Simulation summary

| Compound | Symmetry | System | Method | Remark | Result |
|---|---|---|---|---|---|
| β-Ga2O3 | C2/m | Ca on Ga's site next to a vacancy of O, charge +1, on the Ga site with 4 O at 1.84 to 1.87 Å, the O site with 3 Ga at 1.84 to 1.94 Å and the Ga site with 6 O at 1.94 to 2.07 Å, atom: Ca with 5 O at 2.15 to 2.40 Å, part of the defect | r2SCAN ΔSCF | such values missed their lab check, which had only other elements | Ca 2p core-level binding energy shift relative to substitutional Ca on the Ga site in charge state -1 1.80 eV; initial-state component of the Ca 2p XPS chemical shift, referenced to calcium substituting for gallium in the -1 charge state 1.87 eV; final-state screening term in ΔEB(Ca 2p) relative to Ca_Ga(q = -1) -0.07 eV |
| C-type yttria | - | aluminum–nitrogen defect pair (Al_Y–N_O), charge +2, spin 1/2, on the Y site with 6 O at a mean 2.28 Å, about C1 symmetry, nucleus: N with 1 O at 1.39 Å, 1 Al at 1.92 Å and 1 Y at 2.39 Å, part of the defect and with the most spin | HSE06 hybrid DFT | - | ¹⁴N principal hyperfine coupling constant (smallest in magnitude) -7.76 MHz; nitrogen-14 hyperfine interaction tensor eigenvalue with the middle absolute value -9.94 MHz; ¹⁴N HFC tensor principal value of greatest magnitude 108 MHz; core-polarization contribution to the ¹⁴N isotropic hyperfine coupling constant -39.0 MHz |
| NbF5* → NbF4* + F* step on Si-terminated NbSi2(10-12) at a CH3 precoverage of 6.5 nm⁻² | - | 1.53 nm² surface supercell | rev-vdW-DF2 | this method missed its lab check on clean surfaces' barriers; the surface itself rearranges; an adsorbed state may be short-lived; the layer rearranges into a higher form than its reference, and a lower one may exist; may include a further rebuilding of the surface; only an estimate, as no saddle converged | Ea from the adsorbed reactant 1.06 eV |
| antiferrodistortive STO | - | chromium-for-titanium substitution (Cr_Ti), charge 0, spin 1, about C1 symmetry, nucleus: O with 1 Ti at 1.89 Å, 1 Cr at 1.97 Å and 2 Sr at 2.69 to 2.70 Å, 1.97 Å from the atom with the most spin | HSE06 hybrid DFT | some of the distortion may be the host's own | smallest-magnitude principal value of the ¹⁷O hyperfine tensor -0.05 MHz; ¹⁷O HFC principal value Aii (second largest in magnitude) 0.55 MHz; oxygen-17 hyperfine interaction tensor eigenvalue farthest from zero 5.14 MHz; core-polarization contribution to the ¹⁷O isotropic hyperfine coupling constant 0.91 MHz |
| polar orthorhombic (Pca21) ZrO2 with Ta on 6.25% of the cation sites and N on 3.12% of the anion sites | - | stress-free, one quasi-random Zr30Ta2O62N2 cell | r2SCAN+rVV10 | - | average bond length of N 2.106 angstrom |
| α-aluminum oxide | - | hafnium–vacancy defect pair (Hf_Al–Va_Al), charge 0, spin 1, about C1 symmetry, nucleus: O with 3 Al at 1.88 to 1.95 Å, with the most spin | PBEsol on HSE06 geometries | - | isotropic hyperfine parameter a for ¹⁷O -13.7 MHz; uniaxial hyperfine constant b of the oxygen-17 nucleus (A∥ = a + 2b) -46.9 MHz; CQ(¹⁷O) -9.05 MHz; atomic spin population (Voronoi partitioning) 0.609 electrons |
| magnesia | - | boron–vacancy defect pair (B_Mg–Va_O), charge +2, spin 1/2, about Cs symmetry, nucleus: Mg with 5 O at 2.03 to 2.10 Å, with the most spin | HSE06 hybrid DFT | the isotropic part lacks core polarization | smallest-magnitude principal value of the ²⁵Mg hyperfine tensor -16.4 MHz; intermediate-magnitude principal value of the ²⁵Mg hyperfine tensor -16.4 MHz; ²⁵Mg HFC principal component Aii (largest in magnitude) -22.1 MHz |
| amorphous In-Zn-O with In:Zn = 2:1 | - | In atom (bonded to 6 O at 2.10 to 2.28 Å), defect-free, melt-quenched sample 6 | LAK on r2SCAN geometries | such values missed their lab check, which had only other elements; a learned potential made the glass | C_Q (e²qQ/h) of ¹¹⁵In 87 MHz |
| amorphous Ga-Zn-O with Ga:Zn = 1:5 | - | O atom (bonded to 2 Ga and 1 Zn at 1.83 to 2.01 Å), defect-free, melt-quenched sample 3 | LAK on r2SCAN geometries | such values missed their lab check; a learned potential made the glass | ¹⁷O quadrupolar coupling constant C_Q 4.74 MHz |
| amorphous In-Ga-O with In:Ga = 1:1 | - | O atom (bonded to 2 In and 2 Ga; to 1 In and 2 Ga without the defect; 3.15 Å from the defect) at an O vacancy holding two H (charge 0; as two H on metals; the missing O was bonded to 2 In and 1 Ga; nearest metals Ga at 1.7 Å, In at 2.2 Å, In at 2.2 Å, In at 3.6 Å and Ga at 3.7 Å) | r2SCAN meta-GGA | not checked against measurements; a learned potential made the glass; with the core hole its sign may differ | initial-state O 1s binding energy relative to the average for oxygen in the defect-free film 0.37 eV; initial-state O 1s core-level shift (CLS) from the same atom's binding energy in the pristine structure -0.07 eV |
| zinc-blende SiGe | F-43m | Ga on Si's site next to interstitial H, an ordered alloy, net spin 1 μB at charge -1 and 0 μB at charge -2, in a metastable form at charge -1 | r2SCAN meta-GGA | one charge is never the lowest (negative U); the pair isn't bound at some charges; depends on the cell's size; such values missed their lab check | structural relaxation energy of the q = -1 state from the atomic positions of the q = -2 state 0.05 eV; dimensionless Huang–Rhys coupling constant S for the defect relaxing in charge state -1 from its charge -2 geometry 3.1; effective mode energy in charge state -1, one-dimensional -1/-2 configuration coordinate 17 meV; structural relaxation energy of the q = -2 state from the atomic positions of the q = -1 state 0.08 eV; dimensionless Huang–Rhys coupling constant S for the defect relaxing in charge state -2 from its charge -1 geometry 4.1; effective mode energy in charge state -2, one-dimensional -1/-2 configuration coordinate 20 meV |
| bare rutile SnO2(110) | - | ordered monolayer of the carboxylic acid C13H10O2 (R-COOH → RCOO* + H*, R = biphenyl-4-yl, H* on a surface anion), 2.33 molecules per nm², 1 per cell | rev-vdW-DF2 | sensitive to the slab's thickness | ⟨N_bonds⟩ (molecule–surface) 2 per molecule; mean bond length between adsorbate O and surface Sn 2.19 angstrom |
| a free-standing (101) film of 5 cation layers cut from tetragonal (P42/nmc) HfO2 | - | indexed on a 3.6 × 3.6 × 5.2 Å cell, with 4 × (O added as a peroxide) on each face per 45 Å² cell | r2SCAN on r2SCAN+rVV10 geometries | not checked against measurements; it may have no barrier to the lower form; only metastable | specific surface energy (mean of both faces, relative to the crystal and free O2 at 0 K) 2.20 J m⁻²; vacuum-level difference ΔE_vac between the two sides (absolute value) 0.01 eV |
| amorphous In-Ga oxide (In:Ga = 1:2) | - | Ga atom (bonded to 4 O; 3.97 Å from the defect) at an O vacancy (charge 0; the missing O was bonded to 2 In and 1 Ga; nearest metals Ga at 1.6 Å, In at 1.7 Å, In at 2.7 Å, In at 2.9 Å and Ga at 3.4 Å) | HSE06 on r2SCAN geometries | such values missed their lab check; a learned potential made the glass | ⁷¹Ga NMR quadrupolar coupling parameter C_Q 13.9 MHz |
| Zr3Al | Pm-3m | interstitial N next to a vacancy of Zr | RPBE | not checked against measurements | formation energy above that of the most favorable N site, at the Zr-rich extreme where the formation energy of a native defect falls to zero 2.15 eV; formation energy above that of the most favorable N site, at the Al-rich extreme where the formation energy of a native defect falls to zero 1.76 eV; formation energy above that of the most favorable N site, for chemical potentials at the middle of their allowed range 1.95 eV |
| gaseous AuF | - | name: gold monofluoride | G0W0@ωB97X-D3(BJ)//ωB97X-D3(BJ) | not checked against measurements | binding energy of occupied level 1, counted from the highest, with levels of like energy grouped 10.9 eV; binding energy of occupied level 2, counted from the highest, with levels of like energy grouped 11.3 eV; binding energy of occupied level 3, counted from the highest, with levels of like energy grouped 12.2 eV; binding energy of occupied level 4, counted from the highest, with levels of like energy grouped 13.7 eV; binding energy of occupied level 5, counted from the highest, with levels of like energy grouped 14.5 eV; binding energy of occupied level 6, counted from the highest, with levels of like energy grouped 33.6 eV |
| In-Ga-Zn oxide (amorphous, 2:1:3 metal atomic ratio) | - | O atom (bonded to 2 In, 1 Ga and 1 Zn; 3.40 Å from the defect) at an O vacancy (charge 0; the missing O was bonded to 3 In and 1 Zn; nearest metals In at 1.7 Å, Zn at 1.9 Å, In at 2.5 Å, In at 2.6 Å and In at 3.2 Å) | r2SCAN meta-GGA | not checked against measurements; a learned potential made the glass; includes a lasting rearrangement of the glass; with the core hole its sign may differ | initial-state O 1s binding energy relative to the average for oxygen in the defect-free film 0.81 eV; initial-state O 1s core-level shift (CLS) from the same atom's binding energy in the pristine structure 0.12 eV |
| ordered Ga0.75Al0.25P | P-43m | zinc interstitial (Zn_i), chemically ordered alloy | r2SCAN with HSE06 band edges | a lower state may be missing; the guest may have taken a host atom's site | transition level ε(0/2+) measured from the VBM 1.27 eV; transition level ε(0/2+) measured down from the CBM 1.02 eV |
| tetragonal P42/nmc ZrO2 with Al substituting 3.12% of the cation sites and Cl substituting 1.56% of the anion sites | - | zero pressure, one Zr31AlO63Cl SQS | DFT-LDA | not checked against measurements | smallest pseudocubic lattice constant 5.042 angstrom; bpc (apc ≤ bpc ≤ cpc) 5.042 angstrom; longest pseudocubic lattice constant 5.126 angstrom |
| clean (100) surface of germanium with p(2×2) ordering of buckled dimers | - | F atom (bonded to C; one of 6 alike) of intact adsorbed hexafluoroacetylacetone (enol), coverage 0.78 × 10¹⁴ cm⁻² | r2SCAN ΔSCF on r2SCAN+rVV10 geometries | not checked against measurements | F 1s chemical shift relative to F bonded to C in gas-phase Hhfac, mean over 6 alike atoms -2.23 eV; initial-state part of the F 1s shift (relative to F bonded to C in gaseous Hhfac, a mean over 6 such atoms) -0.60 eV; final-state (screening) part of the F 1s shift (relative to F bonded to C in gaseous Hhfac, a mean over 6 such atoms) -1.63 eV |
| TS4 for the aqueous cleavage of the Sc-O bond in the ScCl2(H2O)-OSc(OH)2(H2O) cluster model of Sc2O3 by HF2⁻ | - | 3 further explicit waters, etchant at 1 mol/L, a path on which the metal first binds the new group; at this point: Sc-O breaks | ωB97M-V/SMD//B3LYP-D4 | - | Wiberg index of the scissile Sc–O bond to the leaving group 0.04; intrinsic atomic orbital (IAO) charge on the Sc center 1.25 e; leaving-oxygen IAO charge -0.71 e |
| 2H-stacked MoTe2 (P63/mmc) in which antimony substitutes for 2.08% of the tellurium atoms (impurity density 5.4×10²⁰ cm⁻³) | - | bulk layered material, ordered neutral dopants, lattice constants fixed at pristine r2SCAN+rVV10 values, SOC neglected | HSE06 on r2SCAN+rVV10 geometries | not checked against measurements; the mass is rough, as the band is strongly mixed | band velocity at EF normalised to the undoped value after correction for band folding by the dopant array 1.15 |
| fourth transition state (TS4) of F⁻ attack on the Si-O bond of the SiO2 model cluster Si(OSiH3)F2-OSiH3 in water | - | 6 further explicit waters, etchant at 1 mol/L, associative path; at this point: H transfer | ωB97M-V/SMD//B3LYP-D4 | - | Wiberg index of the scissile Si–O bond to the leaving group 0.43; intrinsic atomic orbital (IAO) charge on the Si center 1.91 e; leaving-oxygen IAO charge -0.90 e |
| the aqueous cleavage of the In-As bond of In(OH)2(H2O)-AsH2 (a cluster model of InAs) by HF | - | 4 further explicit waters, etchant at 1 mol/L, an alternative to the lowest path found, a path on which the metal first binds the new group | ωB97M-V/SMD//B3LYP-D4 | this method missed its lab check; the metal has fewer neighbors than in many solids, so may react far more easily than its film; the metal may hold too few waters; ωB97M-V's barriers on metals are below measured ones | Gibbs free energy barrier at 25 °C (largest rise from the reactants or any preceding minimum) 100.5 kJ/mol |